* Co3IrNb4 in I4/mmm, tetragonal, -3% uniaxial strain along [110]: DFT (PBEsol) (remark: without LO-TO splitting) highest optical phonon frequency at Γ 281 1/cm
* InGaCdO4 in R3m: evGW0@r2SCAN theoretical min. direct gap 2.027 eV
* Au2Na4PSb in Amm2, orthorhombic: DFT (PBEsol) (remark: without LO-TO splitting) highest optical phonon frequency at Γ 319 1/cm
* ZrPtS2Se2 in P3m1: DFT (LDA) volume 20.4 Å3/atom
* hexagonal Fe3Sn: DFT (PBEsol) lowest ω_opt(Γ) (< 0 if imaginary) 108.6 1/cm
* LiTiIrSn in F-43m: DFT (r2SCAN) theoretical band-gap energy 1.21 eV
* HfSc2Te4 in Cmmm, orthorhombic: vdW-DF2 density of states N(E) averaged over approximately EF ± 0.2 eV 0.798 states/eV per atom
* TaW3 in P4/mmm, tetragonal, on the lattice of W3Mo: DFT (PBEsol) theoretical band-gap energy 0.00 eV
* CdGaIrRh in F-43m, cubic: rSCAN density of states N(E) averaged over approximately EF ± 0.2 eV 0.295 states/eV per atom, average electron speed at the Fermi level 7.728 10⁵ m/s
* GeS8Sn3 in P1, triclinic: DFT (r2SCAN) crystal density 3.468 g/cm3, mean distance to the closest neighbouring atom 2.328 Å, lattice parameter a 6.227 Å, unit-cell parameter b 6.371 Å, cell parameter along the c axis 8.271 Å, average bond length from Sn to its 4 closest atoms 2.413 Å
* ClH6IO2 in R3m, rhombohedral: optB88-vdW (remark: doubtful: it relaxed to a cell whose proportions differ from the given one's by over 8%) volume 12.8 Å3/atom
* LT-zirconium molybdate, -0.8% biaxial strain in the (001) plane: DFT (PBEsol) static εr 12.4
* Sr2Ag2Al in Immm: DFT (PBEsol) theoretical band-gap energy 0.00 eV
* As2B3Sb in I-4m2, tetragonal, -2% biaxial strain in the (001) plane: evGW0@r2SCAN theoretical band-gap energy 1.29 eV
* AlSSbZn in R3m, rhombohedral: mBEEF harmonic average of the effective mass of holes over crystal directions 0.253 mₑ
* CdMgTe2 in I-42d, tetragonal: DFT (PBEsol) E_form -0.60 eV per atom
* NaBiTe2 in R-3m: DFT (LDA) volume 31.2 Å3/atom
* AgAl7 in P2/m, monoclinic: MACE-MPA-0 (machine-learned potential) volume 16.6 Å3/atom
* Al3GaMo4Zr4 in Amm2, orthorhombic, +1.2% biaxial strain in the (001) plane: hybrid DFT (HSE06) (remark: doubtful) ΔE vs. the undeformed cell 4.953 meV atom⁻¹
* open-framework silicon (Si24), -0.5% biaxial strain in the (010) plane: DFT (r2SCAN) (remark: without LO-TO splitting) highest optical phonon frequency at Γ 540 1/cm; vs measured: unstrained Si (Fd-3m): highest zone-centre phonon 520 cm⁻¹ (Raman scattering)
* BaMgLi2V2O8 in P-3: DFT (PBEsol) G_VRH 46.97 GPa, E_VRH 118.7 GPa, C11 149.2 GPa, C12 59.06 GPa, C13 49.51 GPa
* BeMgSe4Zn2 in P3m1, trigonal: DFT (PBEsol) compression modulus 62 GPa
* V2MoFe in Fm-3m: hybrid DFT (HSE06) E_form 0.14 eV per atom
* AcHNaSb in P-6m2, hexagonal, +2% uniaxial strain along [0001]: rVV10 ΔE vs. the undeformed cell 2.153 meV atom⁻¹, axial stress under uniaxial loading (tensile positive) 1.433 GPa
* Al3N2Sb in I-4m2: DFT (r2SCAN) (remark: without LO-TO splitting) highest optical phonon frequency at Γ 728 1/cm
* AsGaIn3P3 in R3m, rhombohedral: DFT (PBEsol) volume 24.7 Å3/atom
* Ag2GaInSSe3 in P1, triclinic: DFT (PBEsol) (remark: doubtful: the gap is so narrow that the bands may be inverted) electron effective mass 0.04 mₑ
* CPTa4 in C2/m, monoclinic: SevenNet-0 (machine-learned potential) (remark: doubtful: it relaxed to a cell whose proportions differ from the given one's by over 8%) G_VRH 46.70 GPa, E_VRH 126.8 GPa, ν_VRH 0.357, vL (polycrystal) 4.022 km/s, polycrystalline shear wave velocity 1.896 km/s, θD from the mean sound velocity 250.3 K
* Be3Se4Sn3Te2 in P3m1, trigonal: PET-MAD-S 1.6 (machine-learned potential) E_form -0.40 eV per atom
* HgMg3Se4 in P-43m, cubic: DFT (r2SCAN) (remark: doubtful: two programs disagree under PBEsol; without LO-TO splitting) highest optical phonon frequency at Γ 299 1/cm
* CuLu3O6 in P-1, triclinic, +3% uniaxial strain along [100]: DD-r2SCANH+SOC theoretical min. direct gap 2.802 eV
* InN2Sc in R3m, rhombohedral, -0.75% uniaxial strain along [0001]: DFT (r2SCAN) mean transverse normal strain 0.192 %